Simulation summary

We ran r2SCAN on an O atom (bonded to 1 Ga and 2 Zn; 3.83 Å from the defect) at an O vacancy holding one H (charge +1; as H on metal; the missing O was bonded to 2 In, 1 Ga and 1 Zn; nearest metals Ga at 1.8 Å, Zn at 2.0 Å, In at 2.5 Å, In at 3.1 Å and In at 3.7 Å) in low-density amorphous InGaZnO₄ (5.24 g/cm³) (remark: such values missed their lab check; a learned potential made the glass) and found that its quadrupole coupling C_Q of ¹⁷O is 4.85 MHz and its field-gradient asymmetry η is 0.35.

We ran ωB97M-V//r2SCAN+rVV10 on the reaction O-H* + SiCl4 → O-SiCl3* + HCl on amorphous SiO2 with 4.1 OH per nm² (1.45 nm² cell) (remark: r2SCAN+rVV10 missed its lab check on barriers; one patch of a glass that a learned potential made; the slab has a lower form) and found that its transition-state energy (relative to the separated reactants) is 0.55 eV.